DFT results

KF (space group P63/mmc, No. 194), temperature: 600, phases: crystal by DFT-r2SCAN → volume of the crystal at 600 K, by ab initio dynamics 19.97 Å³ per atom